compound & symmetry & functional & result \\
\hline
PbZrO4 & I41/a & HSEsol & volume per atom 11.7 A^3/atom \\
delta-Y2S3 & P21/m & diffusion Monte Carlo on cohesion (with LDA's fixed nodes, against r2SCAN+rVV10) & DMC correction to E$_{coh}$ -0.05 eV atom⁻¹ \\
orthorhombic titanium vanadium oxide (TiV$_2$O$_4$) & Imma & r2SCAN+U & enthalpy of formation -2.62 eV atom⁻¹ \\
orthorhombic rubidium nickel cobalt fluoride (RbNiCoF$_6$) & Imma & r2SCAN+U & calculated direct gap E$_g$^dir 1.13 eV \\